Computed values

| formula | symmetry | system | functional | cell volume per atom [Å3/atom] |
|---|---|---|---|---|
| cubic Zn₆WO₈ | Fm-3m, #225 | at 8 gigapascals | PET-OMAD-S (machine-learned potential) | 10.2 |